Simulation summary

* Hg₄Cd₂S₃Se₃ in Cm, #8, biaxial ε_∥ = -0.8%, (100) plane: DFT (r2SCAN) energy relative to the unstrained cell 0.497 meV/atom, mean in-plane stress, positive in tension -0.326 GPa
* zinc monosulfide in P6₃mc, #186, +2.25% axial strain in the [1-100] direction: Stillinger-Weber (force field) energy relative to the unstrained cell 1.820 meV/atom, uniaxial stress, positive in tension 1.349 GPa
* Ba2Cu2PAs in P-6m2, +3% biaxial strain in the (10-10) plane, other dimensions held: PET-OMAD-S (machine-learned potential) energy relative to the unstrained cell 16.85 meV/atom, mean in-plane stress, positive in tension 3.559 GPa
* Mn-Fe-Co compound MnFe₆Co in P4/mmm, #123, +1.5% axial strain in the [001] direction: MEAM (force field) energy relative to the unstrained cell 1.054 meV/atom, uniaxial stress, positive in tension 1.877 GPa
* Nb-Cr-Mo compound NbCr₆Mo in P4/mmm, #123, +1.12% shear deformation between [100] and [001]: PET-OMat-S (machine-learned potential) energy relative to the unstrained cell 0.405 meV/atom, shear stress 0.876 GPa
* Ru-In compound RuIn₃ in P4₂/mnm, #136, -0.5% axial strain in the [100] direction: DFT (r2SCAN) energy relative to the unstrained cell 0.244 meV/atom, uniaxial stress, positive in tension -0.618 GPa
* nickel ruthenium fluoride NiRuF₆ in P312, #149, -3% [1-100] uniaxial strain, lateral dimensions fixed: MACE-MPA-0 (machine-learned potential) energy relative to the unstrained cell 3.690 meV/atom, uniaxial stress, positive in tension -3.316 GPa
* barium copper oxide BaCu₂O₂ in I4₁/amd, #141, +1% axial strain in the [001] direction: optB88-vdW energy relative to the unstrained cell 0.588 meV/atom, uniaxial stress, positive in tension 1.119 GPa
* Tl₃AsS₃ in R3m, #160, under biaxial strain of +1.6% in the (0001) plane, other dimensions fixed: vdW-DF-cx energy relative to the unstrained cell 2.544 meV/atom, mean in-plane stress, positive in tension 0.916 GPa
* Pt-Au-Pd-Cu compound Pt₃AuPd₂Cu₆ in I4mm, #107, biaxial ε_∥ = +3%, (100) plane: EAM (force field) energy relative to the unstrained cell 7.807 meV/atom, mean in-plane stress, positive in tension 2.874 GPa
* 6H-SiC in P63mc, +0.75% shear strain between [1-100] and [11-20]: Tersoff (force field) energy relative to the unstrained cell 0.329 meV/atom, shear stress 1.357 GPa
* Ba-Sr-Mg compound Ba₃SrMg₄ in P4/mmm, #123, +3% [001] uniaxial strain, lateral dimensions fixed: DFT (PBEsol) (remark: doubtful) energy relative to the unstrained cell 2.000 meV/atom
* Sn₂As₂Te₅ in P-3m1, #164, biaxial ε_∥ = -0.5%, (0001) plane: rev-vdW-DF2 energy relative to the unstrained cell 0.345 meV/atom, mean in-plane stress, positive in tension -0.371 GPa
* Al₂TeO₆ in P-31m, #162, biaxial ε_∥ = +3%, (11-20) plane: SCAN energy relative to the unstrained cell 23.90 meV/atom, mean in-plane stress, positive in tension 13.70 GPa
* AlNb₂C MAX phase, +3.6% shear deformation between [1-100] and [11-20]: PET-OMat-S (machine-learned potential) energy relative to the unstrained cell 6.189 meV/atom, shear stress 3.757 GPa
* magnesium zinc oxide Mg₃ZnO₄ in Pmmm, #47, biaxial ε_∥ = +1%, (100) plane: rigid-ion Morse (force field) energy relative to the unstrained cell 2.009 meV/atom, mean in-plane stress, positive in tension 3.379 GPa